Ga5PSb4 [R3m] (on the lattice of In5PSb4) was studied in r2SCAN, where its density of states within about 0.2 eV of the Fermi energy equals 0.056 states/eV per atom.
Within rMS-RPBEl, AlB2-type TaB2 [P6/mmm, hexagonal] is found to have a density of states within about 0.2 eV of the Fermi energy of 0.340 states/eV per atom and an average vF of 8.845 10⁵ m/s.
Within PBEsol, Ni2As [P4/nmm, tetragonal] (same cell size and shape as Cu2As) is found to have a density of states within about 0.2 eV of the Fermi energy of 0.985 states/eV per atom, an intraband plasma frequency ωp (isotropic average) of 4.421 eV, an unscreened plasma energy in the basal plane of 4.702 eV, a c-axis Drude plasma frequency of 3.797 eV, a ρ0λ averaged over transport directions of 8.197 10⁻¹⁶ Ω m² and a (ρλ)_ab of 7.465 10⁻¹⁶ Ω m².
Within WC, Zr2Ti3VO2 [Imm2, orthorhombic] (-1.2% [010] uniaxial strain) is found to have a density of states within about 0.2 eV of the Fermi energy of 0.661 states/eV per atom.
Ti2V3CN4 [P-6m2, hexagonal] (same cell size and shape as Ti2Nb3CN4) was studied in PBEsol+SOC, where its density of states within about 0.2 eV of the Fermi energy equals 0.550 states/eV per atom, its maximum atom-resolved spin moment equals 0.418 Bohr magnetons and its maximum absolute site-resolved orbital moment m_orb equals 0.008 Bohr magnetons.
Ba2Ag2AsBi [P-6m2, hexagonal] was studied in r2SCAN+SOC, where its density of states within about 0.2 eV of the Fermi energy equals 0.053 states/eV per atom.
TaW5Ti2 [I4/mmm, tetragonal] was studied in HSE06, where its density of states within about 0.2 eV of the Fermi energy equals 0.923 states/eV per atom.
Within HSE06, Lu2Pd2PBiO2 [P4mm, tetragonal] is found to have a density of states within about 0.2 eV of the Fermi energy of 0.375 states/eV per atom.
VPt2S6 [C2/m, monoclinic] (same cell size and shape as SnPt2S6) was studied in r2SCAN, where its density of states within about 0.2 eV of the Fermi energy equals 0.476 states/eV per atom, its DOS spin polarization near EF equals 68.56 % and its maximum atom-resolved spin moment equals 1.333 Bohr magnetons.
Within HSE06, InGa3NAs3 [Pm] (+3% biaxial strain in the (010) plane) is found to have a density of states within about 0.2 eV of the Fermi energy of 0.028 states/eV per atom, an energy relative to the unstrained structure of 20.66 meV per atom and an average in-plane stress (σxx + σyy)/2 (tensile > 0) of 5.099 GPa.
MoAs2 [C2/m, monoclinic] (external pressure of 5 GPa) was studied in HSE06, where its density of states within about 0.2 eV of the Fermi energy equals 0.187 states/eV per atom.
Within SG4, ZrNiGeSi [Pmn21] is found to have a density of states within about 0.2 eV of the Fermi energy of 0.277 states/eV per atom.